When the [Mn(C5H7O2)(OH)(H2O)2] species in an aqueous medium (distorted trigonal bipyramidal, sextet, ligand bound by 2 carbonyl O; ligand, in any protonation state: acetylacetonate) is calculated with ωB97M-V/SMD//B3LYP-D4 with no outer waters, the lowest Wiberg bond order from Mn to the ligand's carbonyl O is 0.19, the highest Wiberg bond order from Mn to the ligand's carbonyl O is 0.21, the manganese–hydroxo Wiberg bond order (WBO) is 0.34, the WBI_min(Mn–OH2) is 0.12 and the highest Wiberg bond index (WBI) between Mn and a coordinated water molecule is 0.14. When C on O's site in a stack of amorphous ZrO2 between TiN(001) electrodes with 5.2 more O per nm² (1.0 Å from the electrode's outer plane at interface 1, at a site bonded to 1 Ti + 2 Zr, 8.6×10¹³ per cm²) is calculated with r2SCAN (remark: one site in one model; the defect moves or rebonds away from this site; includes another atom's leaving its site; includes a wider rearrangement of the stack; not checked against measurements), the energy of formation with respect to graphite and isolated O2 molecules, with the Fermi level set by the electrode is 6.31 eV. We ran B3LYP-D4/C-PCM with 12 explicit outer waters on the [La(C2H5O7P2)(H2O)5] species in an aqueous medium (dodecahedral, singlet, ligand bound by 3 phosphoryl O, protonated at alcohol O and phosphoryl O; ligand, in any protonation state: 1-hydroxyethane-1,1-diphosphonate) and found that its mean length of the La–O bonds to the ligand's phosphoryl donors is 2.584 angstrom, its average La–O distance to the coordinated water molecules is 2.652 angstrom, its number of H-bonds donated by the solute to the outer waters is 9 and its number of H-bonds accepted by the solute from the outer waters is 9. When the etch step (*O)SiF3 + CF3(g) → *OCF3 + SiF3(g) (CF3• breaking the last Si-O back bond, from the O side; once the site has reacted with 1 HF) on F-covered amorphous SiO2 (4.1 F atoms/nm²) (Si site, starting bonds (Å): F 1.56, F 1.56, F 1.57, O 1.60, cell 1.45 nm²) is calculated with rev-vdW-DF2//r²SCAN+rVV10 (remark: r2SCAN+rVV10 missed its lab check on barriers; one patch of a glass that a learned potential made; one site of one small amorphous model; semilocal DFT tends to lower or remove radicals' barriers; the surface is metastable, as it has a lower form), the activation energy from the adsorbed state is 2.09 eV, the ETS relative to the separated reactants is 2.00 eV and the backward barrier from the adsorbed product state is 0.47 eV. When the Mg–F complex (Mg_Hf–F_O) in hafnium oxide (HfO2) in Pca2_1, No. 29 (charge 0, spin 1/2, on the O site with 3 Hf at a mean 2.10 Å, about C1 symmetry, nucleus: O with 3 Hf at 2.02 to 2.21 Å, 2.6 Å from the atom with the most spin) is calculated with r²SCAN on HSE06 geometries (remark: this charge is never the stable one; the electron may be partly the host's own), the oxygen-17 quadrupole coupling constant (QCC) is 1.79 MHz and the local spin population from Voronoi analysis is 0.083 electrons. We ran r²SCAN+rVV10 on HCl/Si(100) at a coverage of 5.1 HCl per nm², starting from the clean p(2×2) buckled-dimer surface (surface area of 1.18 nm² per cell) (remark: a rebuilt layer, which a real surface needn't reach) and found that its initial mean Bader charge on lifted surface Si with 3 bonds to added Cl is -0.36 e and its mean Bader charge of lifted surface Si bonded to 3 Cl from the added atoms, after modification is 1.90 e. When an H atom (neighbours Zn at 1.68 Å (which has 3 O), Zn at 1.70 Å (3 O); nearest O at 2.52 and 2.62 Å) at an O vacancy with one H 3.4 Å away (charge 0; as H on metal; the missing O was bonded to 1 Ga and 3 Zn; the metals nearest to the vacant site are Ga at 1.6 Å, Zn at 1.9 Å, Zn at 2.4 Å, Zn at 2.5 Å and Zn at 3.3 Å) in amorphous Ga-Zn mixed oxide with a molar Ga-to-Zn ratio of 1:5 is calculated with r2SCAN (remark: a learned potential made the glass; the structure isn't a minimum in HSE06; this form is never the stable one in HSE06), the s contribution to the local spin moment in the PAW sphere is 0.001 electrons. We ran HISS on a V_N carrying 2 extra H atoms near the Al2O3/GaN(0001) heterointerface (interface 2 (Al2O3 on N-polar GaN(000-1)), 0.9 Å into the GaN) (remark: one site in one model; the passivant doesn't stay bonded at the defect; includes a wider rearrangement of the stack; the defect moves or rebonds away from this site; an unsure charge correction; the same calculation in HSE06 missed its lab check) and found that its thermodynamic charge-state transition energy (+5/+3) from the valence band top of GaN is 1.09 eV. We ran HSE06 on vanadium substituting for Hf in hafnon (hafnium silicate) (charge -2, spin 3/2, about C2v symmetry, nucleus: Si with 4 O at 1.61 to 1.63 Å, 2.73 Å from the atom with the most spin) (remark: the isotropic part lacks core polarization) and found that its eigenvalue of A(²⁹Si) closest to zero is -0.88 MHz, its ²⁹Si hyperfine parameter A2 (principal values ordered by magnitude) is -0.92 MHz and its largest-magnitude principal value of the ²⁹Si hyperfine tensor is -2.98 MHz. When O interstitial near the SiO2/Si3N4 interface (d = 0.5 Å from interface 2 into a-SiO2, bonding: 2 Si (q = +2), 2 Si (q = -2)) is calculated with r2SCAN (remark: one site in one model; one charge is only metastable; includes a wider rearrangement of the stack; the defect moves or rebonds away from this site; not converged with the cell's size; the same calculation in HSE06 missed its lab check), the Fermi level above the amorphous Si3N4 VBM at which charge states +2 and +1 have equal formation energy is -0.41 eV. We ran LAK with a full core hole on r²SCAN geometries on an O atom (neighbours Ga at 1.83 Å (which has 4 O), Zn at 1.93 Å (4 O), Zn at 1.95 Å (4 O)) in low-density a-InGaZnO4 model with ρ = 5.24 g·cm⁻³ (quenched structure 8, no defects, broadening of 1 eV, energy axis shifted so the ZnO peak matches experiment) (remark: such values missed their lab check; a learned potential made the glass) and found that its O K-edge absorption threshold (taken at a cross-section of 0.25 Mb) is 532.19 eV, its centroid energy of the O K-edge absorption spectrum between 528 and 548 eV is 538.51 eV, its energy position of peak 1 of 2 in the O K-edge X-ray absorption near-edge structure is 534.6 eV and its energy of the 2nd of 2 maxima in the oxygen K-edge X-ray absorption spectrum is 546.0 eV. We ran TASK on r²SCAN+rVV10 geometries on As-substituted γ-InSe (R3m, 3.12% As on the Se site, 5.3×10²⁰ cm⁻³) (bulk layered host, neutral dopants in periodic supercell geometry at the site neighboring 3 In (bottom half of the layer in z), lattice held at undoped r2SCAN+rVV10 values, site sym. 3m, w/o SOC) (remark: the same calculation in HSE06 missed its lab check; another form is close in energy, and other methods may prefer it) and found that its optical band gap widening of the undoped host with the same number of holes in the rigid-band model is 0.607 eV, its rigid-band optical mass of the undoped host at the same hole density is 0.579 m_0 and its unscreened intraband plasma energy ħω_p of the dopant-free host with the Fermi level rigidly shifted to the same hole density is 1.12 eV.